First-principles data

When Ge2NiRuSr in I-4m2 (-3% biaxial strain parallel to (001)) is calculated with rMS-RPBEl, the density of states within about 0.2 eV of the Fermi level is 0.322 states/eV per atom, the energy relative to the unstrained cell is 18.49 meV/atom and the mean in-plane stress, positive in tension is -5.025 GPa.

When NY2 in P-3m1 is calculated with DFT (PBEsol), the density of states within about 0.2 eV of the Fermi level is 1.104 states/eV per atom, the mean Fermi velocity is 2.610 10⁵ m/s, the Drude plasma energy (mean over directions) is 3.588 eV, the Drude plasma energy (in the basal plane) is 3.972 eV, the Drude plasma energy (along c) is 2.659 eV and the resistivity times mean free path, ρλ (mean over directions) is 12.12 10⁻¹⁶ Ω m².